Relaxed structures from a DFT study of monolayer ZrSe2 on a polar monolayer of α-In2Se3-type Al2Se3; 1×1 on 1×1 cells, the polar layer strained to fit

They can include metastable forms, forms that only their symmetry keeps from distorting, and reference structures, such as a clean host or a free molecule. Many lattices were held, and may come from another functional.

A free-standing sheet (2 Al and 3 Se atoms), relaxed in r2SCAN+rVV10:
5
Lattice="3.2835 -1.8957 0 3.2835 1.8957 0 0 0 21" pbc="T T F"
Se 0 0 7.418
Al 2.189 0 8.512
Se 2.189 0 10.814
Al 4.378 0 12.393
Se 0 0 13.583

A free-standing sheet (2 Al and 3 Se atoms), relaxed in rev-vdW-DF2:
5
Lattice="3.2635 -1.8842 0 3.2635 1.8842 0 0 0 21" pbc="T T F"
Se 0 0 7.365
Al 2.176 0 8.502
Se 2.176 0 10.826
Al 4.351 0 12.409
Se 0 0 13.635

A free-standing sheet (2 Al, 5 Se and 1 Zr atoms), loosely relaxed in rev-vdW-DF2:
8
Lattice="3.2635 -1.8842 0 3.2635 1.8842 0 0 0 27" pbc="T T F"
Se 4.351 0 6.913
Al 0 0 8.049
Se 0 0 10.374
Al 2.176 0 11.957
Se 4.351 0 13.185
Se 4.351 0 16.9
Zr 0 0 18.491
Se 2.176 0 20.081

A free-standing sheet (2 Al, 5 Se and 1 Zr atoms), loosely relaxed in rev-vdW-DF2:
8
Lattice="3.2635 -1.8842 0 3.2635 1.8842 0 0 0 27" pbc="T T F"
Se 4.351 0 7.202
Al 0 0 8.339
Se 0 0 10.664
Al 2.176 0 12.244
Se 4.351 0 13.474
Se 2.176 0 16.649
Zr 4.351 0 18.244
Se 0 0 19.833

A free-standing sheet (2 Al, 5 Se and 1 Zr atoms), loosely relaxed in rev-vdW-DF2:
8
Lattice="3.2635 -1.8842 0 3.2635 1.8842 0 0 0 27" pbc="T T F"
Se 4.351 0 7.235
Al 0 0 8.372
Se 0 0 10.697
Al 2.176 0 12.278
Se 4.351 0 13.506
Se 2.176 0 16.594
Zr 0 0 18.187
Se 4.351 0 19.779

A free-standing sheet (2 Al, 5 Se and 1 Zr atoms), loosely relaxed in rev-vdW-DF2:
8
Lattice="3.2635 -1.8842 0 3.2635 1.8842 0 0 0 27" pbc="T T F"
Se 4.351 0 7.209
Al 0 0 8.346
Se 0 0 10.671
Al 2.176 0 12.252
Se 4.351 0 13.481
Se 0 0 16.636
Zr 4.351 0 18.231
Se 2.176 0 19.821

A free-standing sheet (2 Al, 5 Se and 1 Zr atoms), loosely relaxed in rev-vdW-DF2:
8
Lattice="3.2635 -1.8842 0 3.2635 1.8842 0 0 0 27" pbc="T T F"
Se 4.351 0 6.914
Al 0 0 8.05
Se 0 0 10.375
Al 2.176 0 11.958
Se 4.351 0 13.186
Se 4.351 0 16.899
Zr 2.176 0 18.489
Se 0 0 20.08

A free-standing sheet (2 Al, 5 Se and 1 Zr atoms), relaxed in r2SCAN+rVV10:
8
Lattice="3.2835 -1.8957 0 3.2835 1.8957 0 0 0 27" pbc="T T F"
Se 4.378 0 7.279
Al 0 0 8.372
Se 0 0 10.676
Al 2.189 0 12.255
Se 4.378 0 13.446
Se 0 0 16.618
Zr 2.189 0 18.187
Se 4.378 0 19.756

A free-standing sheet (2 Al, 5 Se and 1 Zr atoms), loosely relaxed in rev-vdW-DF2:
8
Lattice="3.2635 -1.8842 0 3.2635 1.8842 0 0 0 27" pbc="T T F"
Se 2.176 0 7.222
Al 0 0 8.457
Se 4.351 0 10.034
Al 4.351 0 12.364
Se 2.176 0 13.495
Se 4.351 0 16.606
Zr 0 0 18.203
Se 2.176 0 19.793

A free-standing sheet (2 Al, 5 Se and 1 Zr atoms), loosely relaxed in rev-vdW-DF2:
8
Lattice="3.2635 -1.8842 0 3.2635 1.8842 0 0 0 27" pbc="T T F"
Se 2.176 0 6.906
Al 0 0 8.137
Se 4.351 0 9.717
Al 4.351 0 12.044
Se 2.176 0 13.179
Se 2.176 0 16.906
Zr 4.351 0 18.499
Se 0 0 20.089

A free-standing sheet (2 Al, 5 Se and 1 Zr atoms), loosely relaxed in rev-vdW-DF2:
8
Lattice="3.2635 -1.8842 0 3.2635 1.8842 0 0 0 27" pbc="T T F"
Se 2.176 0 7.193
Al 0 0 8.43
Se 4.351 0 10.004
Al 4.351 0 12.336
Se 2.176 0 13.467
Se 0 0 16.653
Zr 2.176 0 18.253
Se 4.351 0 19.84

A free-standing sheet (2 Al, 5 Se and 1 Zr atoms), loosely relaxed in rev-vdW-DF2:
8
Lattice="3.2635 -1.8842 0 3.2635 1.8842 0 0 0 27" pbc="T T F"
Se 2.176 0 6.906
Al 0 0 8.137
Se 4.351 0 9.717
Al 4.351 0 12.044
Se 2.176 0 13.179
Se 2.176 0 16.906
Zr 0 0 18.499
Se 4.351 0 20.089

A free-standing sheet (2 Al, 5 Se and 1 Zr atoms), loosely relaxed in rev-vdW-DF2:
8
Lattice="3.2635 -1.8842 0 3.2635 1.8842 0 0 0 27" pbc="T T F"
Se 2.176 0 7.181
Al 0 0 8.417
Se 4.351 0 9.992
Al 4.351 0 12.324
Se 2.176 0 13.455
Se 4.351 0 16.673
Zr 2.176 0 18.273
Se 0 0 19.86

A free-standing sheet (2 Al, 5 Se and 1 Zr atoms), relaxed in r2SCAN+rVV10:
8
Lattice="3.2835 -1.8957 0 3.2835 1.8957 0 0 0 27" pbc="T T F"
Se 2.189 0 7.272
Al 0 0 8.465
Se 4.378 0 10.042
Al 4.378 0 12.347
Se 2.189 0 13.437
Se 0 0 16.628
Zr 4.378 0 18.199
Se 2.189 0 19.767

A free-standing sheet (2 Al, 5 Se and 1 Zr atoms), relaxed in rev-vdW-DF2:
8
Lattice="3.2635 -1.8842 0 3.2635 1.8842 0 0 0 27" pbc="T T F"
Se 4.351 0 7.252
Al 0 0 8.389
Se 0 0 10.713
Al 2.176 0 12.295
Se 4.351 0 13.523
Se 0 0 16.567
Zr 2.176 0 18.159
Se 4.351 0 19.75

A free-standing sheet (2 Al, 5 Se and 1 Zr atoms), relaxed in rev-vdW-DF2:
8
Lattice="3.2635 -1.8842 0 3.2635 1.8842 0 0 0 27" pbc="T T F"
Se 2.176 0 7.234
Al 0 0 8.469
Se 4.351 0 10.046
Al 4.351 0 12.376
Se 2.176 0 13.507
Se 0 0 16.586
Zr 4.351 0 18.183
Se 2.176 0 19.773

A free-standing sheet (2 Al and 3 Se atoms), relaxed in optB86b-vdW:
5
Lattice="3.2589 -1.8815 0 3.2589 1.8815 0 0 0 21" pbc="T T F"
Se 0 0 7.363
Al 2.173 0 8.503
Se 2.173 0 10.826
Al 4.345 0 12.409
Se 0 0 13.637

A free-standing sheet (2 Al, 5 Se and 1 Zr atoms), relaxed in optB86b-vdW:
8
Lattice="3.2589 -1.8815 0 3.2589 1.8815 0 0 0 27" pbc="T T F"
Se 4.345 0 7.246
Al 0 0 8.386
Se 0 0 10.709
Al 2.173 0 12.291
Se 4.345 0 13.521
Se 0 0 16.569
Zr 2.173 0 18.164
Se 4.345 0 19.757

A free-standing sheet (2 Al, 5 Se and 1 Zr atoms), relaxed in optB86b-vdW:
8
Lattice="3.2589 -1.8815 0 3.2589 1.8815 0 0 0 27" pbc="T T F"
Se 2.173 0 7.227
Al 0 0 8.464
Se 4.345 0 10.04
Al 4.345 0 12.371
Se 2.173 0 13.504
Se 0 0 16.59
Zr 4.345 0 18.189
Se 2.173 0 19.782
